Task: estimate the RPBE//rev-vdW-DF2 result for NH2 adsorbed on Mo(110) precovered with 2.7 CH2CHCH2 per nm² (1.12 nm² cell) (remark: the same calculation in rev-vdW-DF2 missed its lab check on clean surfaces).
Answer: formation energy (against NH3(g) and H2(g)) -0.54 eV and change in adsorption energy from the clean surface (positive if weaker) 0.20 eV